First-principles data

[r²SCAN+rVV10] a-Al2O3 with a surface OH coverage of 7.2 per nm², reaction C6H6N* + H2O → aniline + OH* at a full inhibitor layer of aniline (bound by aniline + OH* → C6H6N* + H2O; 4.5 per nm²), cell footprint 1.11 nm² (remark: one patch of a glass that a learned potential made; the slab has a lower form): Bader charge of the reacting Al atom at the transition state = 2.56 e, Bader charge of the reacting N atom at the transition state = -1.44 e, Bader charge of the reacting O atom at the transition state = -1.31 e, Bader charge of the reacting H atom at the transition state = 0.58 e